Ca2Mg4P3Cl3 (P-3); HSE06 hybrid DFT; formation energy: -1.48 eV per atom
trigonal Sc2Ge3Br6Cl6 (P-31m, trigonal), Ga_Ge; derived from HSE06, and from the study of a defect (r²SCAN+rVV10, against HSE06's band edges); distance of the dopant's acceptor level from the nearer band edge: 1.35 eV